Q: What does r2SCAN give for V₅Nb₃ intermetallic [P4/mmm, #123] (keeping the V₅Mo₃ lattice)?
A: The mean NN distance is 2.596 Å and the mean distance d_avg of the 8 nearest atoms from the Nb site is 2.670 Å.

Q: What does PBEsol give for Co₂PdGeSi₂ [P4/mmm, #123] (at a pressure of 12 GPa)?
A: The net spin moment is 0.15 μB per atom.

Task: estimate the rev-vdW-DF2 result for the mercury gallium chloride HgGaCl₄ [P-1, #2] (at a pressure of 2 GPa).
Answer: atomic volume 24.4 A^3/atom

Task: estimate the PBEsol result for the iridium germanide Ir₃Ge [Fm-3m, #225].
Answer: volumetric mass density 18.53 g/cm3, mean NN distance 2.663 Å, length of lattice vector a 6.151 Å and mean distance d_avg of the 8 nearest atoms from the Ir site 2.663 Å

Q: What does PET-MAD-S 1.6 (machine-learned potential) give for ordered Hf₀.₅Ti₁.₅Sn [P3m1, #156]?
A: The ΔHf is -0.35 eV per atom.

Task: estimate the PBEsol result for the cobalt platinum silicide CoPt₇Si₂ [I4/mmm, #139].
Answer: electronic density of states near the Fermi level (within about 0.2 eV) 0.747 states/eV per atom, spin polarization near EF -47.71 % and highest spin moment of any atom 2.092 Bohr magnetons

Task: estimate the PBEsol result for the vanadium selenide V₃Se [I-42m, #121].
Answer: atomic volume 13.3 A^3/atom

Task: estimate the HLE17 result for C14H8Te2 [P21/c].
Answer: hole effective mass (harmonic mean over directions) 2.440 m₀

Task: estimate the r2SCAN result for B₂AsBi [R3m, #160] (+1% [11-20] uniaxial strain).
Answer: calculated minimum direct band gap 0.182 eV

Q: What does PET-MAD-S 1.6 (machine-learned potential) give for the magnesium scandium germanide MgSc₂Ge₂ [P4/mbm, #127]?
A: The ΔHf is -0.78 eV per atom.

Task: estimate the rMS-RPBEl result for the magnesium scandium manganese sulfide Mg₂Sc₃MnS₈ [R-3m, #166] (at a pressure of 2 GPa).
Answer: electronic density of states near the Fermi level (within about 0.4 eV) 0.140 states/eV per atom, spin polarization near EF 99.68 % and highest spin moment of any atom 3.753 Bohr magnetons

Task: estimate the r2SCAN-L result for tetrataenite (FeNi) (+2.4% [001] uniaxial strain).
Answer: electronic density of states near the Fermi level (within about 0.2 eV) 0.594 states/eV per atom, mean carrier speed at the Fermi energy 4.870 10⁵ m/s, spin polarization near EF -49.39 %, highest spin moment of any atom 2.724 Bohr magnetons, E_strain 3.549 meV/atom and stress along the uniaxial loading direction (positive for tension) 4.758 GPa
Experimentally, unstrained Fe0.5Ni0.5 (alloy, Fm-3m) has an ordered moment of 2.6 μB (for Fe, neutron diffraction and magnetometry).

Task: estimate the SevenNet-l3i5 (machine-learned potential) result for the rubidium potassium silver phosphide RbKAgP [P2₁/m, #11].
Answer: lowest zone-center optical phonon frequency (negative if imaginary) 47.30 cm⁻¹

Task: estimate the PBEsol result for the potassium scandium chloride KSc₂Cl₆ [P-31m, #162].
Answer: ΔHf -2.12 eV per atom

Task: estimate the G0W0+BSE result for As2SO2 [P1] (P1 order with 44% unlike pairs).
Answer: lowest direct exciton binding energy 0.787 eV, lowest dipole-allowed exciton energy 3.910 eV and refractive index n at 589 nm with electron-hole interaction 2.139

Task: estimate the SOGGA result for IrPd₃ intermetallic [Pm-3m, #221].
Answer: polycrystalline P-wave velocity 5.155 km s⁻¹, transverse wave speed cT in a polycrystalline solid 2.624 km s⁻¹ and θD from the mean sound velocity 361.8 K

Q: What does HSE06 give for Nb₁₆AgAu intermetallic [C2/m, #12]?
A: The electronic density of states near the Fermi level (within about 0.4 eV) is 0.756 states/eV per atom.

Q: What does evGW0@r2SCAN give for K₂SnCl₄I₂ [I4/mmm, #139]?
A: The calculated E_gap is 4.03 eV.

Q: What does r2SCAN give for Cu₂RhAl₃ intermetallic [P4/mmm, #123]?
A: The electronic density of states near the Fermi level (within about 0.2 eV) is 0.338 states/eV per atom.

Q: What does PBEsol give for MoCo₂Pt intermetallic [I4/mmm, #139] (at a pressure of 5 GPa)?
A: The atomic volume is 12.4 A^3/atom.

Q: What does EAM (force field) give for TaW6Cu [P4/mmm]?
A: The lowest zone-center optical phonon frequency (negative if imaginary) is 113.9 cm⁻¹.

Task: estimate the Stillinger-Weber (force field) result for the cadmium mercury telluride CdHg₂Te₃ [F222, #22] (remark: doubtful: it relaxed to a cell whose proportions differ from the given one's by over 8%).
Answer: atomic volume 28.2 A^3/atom

Q: What does PBEsol give for CaSn₂Bi₂ intermetallic [R-3m, #166] (-3% (10-10) biaxial strain, out-of-plane dimension fixed)?
A: The electronic density of states near the Fermi level (within about 0.2 eV) is 0.092 states/eV per atom, the E_strain is 17.58 meV/atom and the avg. in-plane stress (+ = tension) is -3.234 GPa.

Q: What does PBEsol+D3(BJ) give for GaBP2 [P-4m2] (remark: without LO-TO splitting)?
A: The highest-frequency Γ mode without LO–TO splitting is 686 cm⁻¹.

Q: What does r2SCAN give for the iron iridium silicide Fe₅IrSi₂ [P-4m2, #115] (remark: doubtful)?
A: The ΔHf is -0.31 eV per atom.

Q: What does HSE06 give for Rh₂AgCu₃ intermetallic [P4/mmm, #123] (remark: doubtful)?
A: The bulk modulus B0 is 142 GPa.

Task: estimate the PBEsol result for Ca₃In₂O₅Se [P4/mmm, #123] (remark: doubtful).
Answer: average high-frequency dielectric constant 5.216 and static refractive index n(0) averaged over directions 2.284

Q: What does vdW-DF2 give for Ag₂AlBSe₄ [I-4, #82]?
A: The calculated E_gap is 1.00 eV.

Q: What does LDA give for Ga₄AlAsBi₄ [Imm2, #44] (remark: doubtful: it includes the strain energy of another functional's geometry)?
A: The ΔHf is 0.02 eV per atom.

Q: What does MACE-MPA-0 (machine-learned potential) give for the nickel silver tin antimonide Ni₃AgSn₂Sb [Cm, #8] ((100) in-plane biaxial strain of -1.5%)?
A: The atomic volume is 17.6 A^3/atom.

Task: estimate the r2SCAN result for HfAgZn₆ intermetallic [P4/mmm, #123].
Answer: electronic density of states near the Fermi level (within about 0.2 eV) 0.290 states/eV per atom

Q: What does r2SCAN+D3(BJ) give for the copper scandium telluride CuScTe₂ [P-4m2, #115]?
A: The electron band mass is 0.91 m₀.